Simulation summary

With rev-vdW-DF2//r2SCAN+rVV10, we obtain for the reaction O-SiMe2(NMe2)* + NH2 → O-SiMe(NMe2)(CH2)* + NH3 (hydrogen abstraction by a radical; following O-H* + SiMe2(NMe2)2 → O-SiMe2(NMe2)* + HNMe2; the grafted Si is bonded to one O of the surface) on α-cristobalite SiO2(101) surface with a single-silanol density of 4.9 nm⁻² (slab model with a 1.63 nm² lateral cell) (remark: not checked against measurements; depends on whether the radical takes a hydrogen bond) an energy barrier measured from the adsorbed state of 0.22 eV, a saddle-point energy relative to the separated reactants of 0.02 eV and a barrier for the back reaction of the adsorbed products of 0.47 eV.

Calculations on the etch step (*Si)2(*SiH)SiH + HF(g) → (*Si)(*SiH)SiHF + *SiH (HF breaking the Si-Si back bond) on Si(100)-(2×1) slab fully H-capped at the dimers, one H per dimer atom (periodic surface cell, 1.18 nm² in area) with ωB97M-V//r2SCAN+rVV10 with a CCSD(T) cluster correction (remark: r2SCAN+rVV10 missed its lab check on barriers) yield an energy barrier from the adsorbed state of 1.98 eV, a transition-state energy vs. reactants at infinite separation of 1.81 eV, a barrier height for the reverse reaction of 2.23 eV and an effective barrier, defined as the largest rise from any state to a later state of 1.98 eV.

With r2SCAN+rVV10, we obtain for the etch step CHF3(g) → CHF2 (on 1 Si) + F (on 1 Si) (CHF3 breaking its C-F bond) on clean NiSi(010) (Pnma setting, b the shortest axis) (periodic surface cell, 1.13 nm² in area) (remark: not checked against measurements; a structure isn't fully relaxed; the surface is metastable, as it has a lower form) an energy barrier from the adsorbed state of 0.78 eV, a transition-state energy vs. reactants at infinite separation of 0.51 eV, a barrier height for the reverse reaction of 3.01 eV and an effective barrier, defined as the largest rise from any state to a later state of 0.78 eV.

With HSE06-D3(BJ)//r2SCAN+rVV10, we obtain for the reaction H* + H* → H2(g) (recombinative desorption) at neighbouring atoms of two dimers in one row (Ge-H and Ge-H) on H-covered Ge0.875Sn0.125(001)-(2×1) under −1.9% epitaxial strain, commensurate with Ge (slab model with a 2.56 nm² lateral cell) (remark: r2SCAN+rVV10 missed its lab check on barriers; one random arrangement of the alloy) a barrier height of 1.52 eV and a barrier for the back reaction of the adsorbed products of 0.12 eV.

Calculations on the etch step (*Si)2Si(OH)2 + H2O(g) → (*Si)Si(OH)3 + *SiH (H2O breaking the Si-Si back bond; once the site has reacted with 1 H2O) on (2×1) Si0.5Ge0.5(100) with one hydrogen atom chemisorbed on each atom of the surface dimers (scission of the 2.36 Å bond at the Si center initially coordinated by O (1.64 Å), O (1.65 Å), Si (2.36 Å) and Si (2.36 Å), 1.22 nm² cell) with HSE06-D3(BJ)//r2SCAN+rVV10 with a CCSD(T) cluster correction (remark: r2SCAN+rVV10 missed its lab check on barriers; one random arrangement of the alloy) yield an activation energy Ea with respect to the adsorbed reactant state of 1.42 eV, a relative TS energy (separated reactants = 0) of 0.94 eV and a backward barrier of 1.87 eV.

Calculations on the reaction AlEt3 → C6H14Al* + H* (by C-H scission; AlEt3 = triethylaluminium) on bare Cu(111) (0.88 nm² cell) with r2SCAN+rVV10 (remark: this method missed its lab check on barriers; crowded by its periodic images) yield a reaction barrier from the adsorbed state of 0.97 eV and an ETS − E(separated reactants) of -0.47 eV.

Calculations on the reaction PhCOOH → C7H5O2* + H* (by O-H scission; PhCOOH = benzoic acid) on a-Al2O3 (7.2 OH/nm²) (1.11 nm² of surface per supercell) with HSE06-D3(BJ)//r2SCAN+rVV10 (remark: r2SCAN+rVV10 missed its lab check on barriers; includes a surface proton's move; one patch of a glass that a learned potential made; other bonds change too; the slab has a lower form) yield a reaction barrier from the adsorbed state of 0.33 eV.

With HSE06-D3(BJ)//r2SCAN+rVV10, we obtain for the reaction N-H* + SiHCl3 → N-SiCl3* + H2 on amorphous Si3N4 with 4.3 NH2 and 4.3 NH per nm² (1.16 nm² cell) (remark: r2SCAN+rVV10 missed its lab check on barriers; includes a surface proton's move; its edge-sharing tetrahedra may be unusually reactive; one patch of a glass that a learned potential made; other bonds change too; the slab has a lower form) a reaction barrier from the adsorbed state of 0.99 eV.

Calculations on the reaction O-H* + Mo(C6H6)2 → O-Mo(C6H6)(C6H6·H)* on m-ZrO2(-111) hydroxylated with 4.5 bridging OH nm⁻² (1.33 nm² of surface per supercell) with HSE06-D3(BJ)//r2SCAN+rVV10 (remark: r2SCAN+rVV10 missed its lab check on barriers; a lower path may exist; from a constrained structure, not a true saddle) yield a reaction barrier from the adsorbed state of 2.91 eV.

Calculations on the etch step (*Ge)GeCl3 + H(g) → *Ge• + GeHCl3(g) (H• breaking the last Ge-Ge back bond; once the site has reacted with 2 Cl2) on Ge(100)-(2×1), with one Cl on each dimer atom (1.28 nm² cell) with HSE06-D3(BJ)//r2SCAN+rVV10 with a CCSD(T) cluster correction (remark: this method missed its lab check on barriers; includes the strain of a crowded layer; semilocal DFT tends to lower or remove radicals' barriers) yield an energy barrier from the adsorbed state of 0.46 eV and a transition-state energy vs. reactants at infinite separation of 0.44 eV.

With PBE0-D3(BJ) on r2SCAN+rVV10 geometries, we obtain for the reaction P=O + NH3 → P(NH2)-OH of one molecule with one P=O bond in phosphosilicate glass with one P to eight Si (modelled as Si32P4O74) (at one 1.45 Å bond picked for a low transition state and for a low product, with the attacked P bonded to 4 O, and the double bond's O to 1 P) (remark: barely checked against measurements; the glass is a bond-switching model; other bonds change too; probably about 0.2 eV too low, to judge by coupled cluster on molecules; includes the molecule's move from another atom, where it may react more easily) an activation energy relative to the molecule's lowest-energy state next to the bond of 2.01 eV.

Calculations on the reaction Cl* + SiMe3* → SiMe3Cl (ligand's removal by a reducing agent's fragment; following SiMe3Cl → SiMe3* + Cl*; the grafted Si is bonded to three W of the surface) on bare W(110) (1.13 nm² cell) with rev-vdW-DF2//r2SCAN+rVV10 (remark: not checked against measurements; a higher saddle may lie on the way) yield a barrier height of 1.99 eV, a barrier for the back reaction of the adsorbed products of 0.36 eV and an energetic span δE, max(Ej − Ei) with state j after state i, desorption included of 2.19 eV.